Formula & Case & Method & Remark & Enthalpy relative to the separated reactants at 298 K [kJ mol⁻¹] \\
\hline
the reactant complex of the gas-phase reaction Ru(C2H5)Cp(CO)2 + Si(OH)(NH2)3 → Ru(OSi(NH2)3)(C2H5)(CO)2 + CpH & singlet; second reactant: a molecular model of a silanol on nitride; surface modeled: silicon nitride & ωB97M-V//ωB97X-D3(BJ) & not checked against measurements & -26.2 \\